Calculated properties

PBE+D3(BJ) gives BiSbS2Te (P2/m) a formation energy of -0.3 eV per atom.
DFT (LDA) gives zinc-blende BP (F-43m) a highest zone-centre vibration of the computed cell of 817.6 cm⁻¹.
DFT-PBE predicts that the (001) surface of MgCuAl2 (Cmcm) (3.5 Å thick film) has a density of states within about 0.2 eV of the Fermi level of 0.780 states/eV per atom.
DFT-PBE gives the (100) surface of WAs2 (C2/m) (16.0 Å film) a calculated band gap of 0.0 eV.
DFT-PBEsol predicts that In substituting for Sn in gamma-SnF2 (P41212) (1 in 8) has a net spin moment of the cell of 1 μB and a largest spin moment on one atom of 0.290 μB.
PBE+D3(BJ) predicts that the (010) surface of InGaAlP3 (Imm2) (4.0 Å film) has an ionization energy of 5.5 eV.
PET-MAD-S 1.6 (machine-learned potential) predicts that the (110) surface of CsCl-type IrAl (10.6 Å thick film) has a surface energy of 2.2 J/m².
DFT (r2SCAN) predicts that a (001) film of CoPt (about 9 Å thick ({311} on the underlying cubic axes), with Ir for the outermost Pt) has a calculated band gap of 0.0 eV.